First-principles data

[DFT (PBE)] InGa2As2Bi (P3m1), (11-20) surface plane, 8.6 Å film: E_surf = 0.27 J/m2
[DFT (PBE)] YNbSi4 (Amm2), neutral Si-on-Nb antisite, 30-atom cell: N(E) within ~0.4 eV of EF = 0.310 states/eV per atom
[PET-OMat-S (machine-learned potential)] Ga4PAs2Sb (P-42m): ΔHf = -0.27 eV/atom
[DFT (PBE)] CdAg2Li (Fm-3m), (110) surface plane, 4.6 Å film: vacuum work function = 3.75 eV
[DFT (PBEsol)] W3TaC4 (Pmm2), O(C) center (next to 2 Ta and 4 W), 1 in 16: unit-cell parameter a = 2.920 Å, length of lattice vector b = 5.700 Å, lattice parameter c = 5.064 Å, average of the 6 shortest interatomic distances from the doping site = 2.235 Å, ΔV_atom/V_atom = -0.176 %
[HSE06@PBE] InP, (110) film, about 12 Å thick, with As for the outermost P: ionization potential (IP) = 5.29 eV
[DFT (PBEsol)] Cd2SSe (P-4m2), Cl(S) center, under +3% of biaxial strain in the (001) plane, 1 in 8: unit-cell parameter a = 4.341 Å, lattice parameter c = 5.781 Å, average of the 4 shortest interatomic distances from the doping site = 2.805 Å, ΔV_atom/V_atom = 1.629 %
[DFT (PBEsol)] MoTiC (P3m1), (11-20) surface plane, 7.5 Å film (remark: doubtful: it includes the strain energy of another functional's geometry): E_surf = 3.27 J/m2